Q: What does hybrid DFT (HSE06) give for Li3AgCd2Ge2Se6Te2 (P1)?
A: The enthalpy of mixing ΔH_mix from the Cm end members Li2CdGeSe3Te and Ag2CdGeSe3Te is -0.215 meV/atom.

Task: estimate the DFT-PBEsol result for Ag3Cd2Ge2LiSe6Te2 (P1).
Answer: enthalpy of mixing ΔH_mix from the Cm end members Li2CdGeSe3Te and Ag2CdGeSe3Te -0.574 meV/atom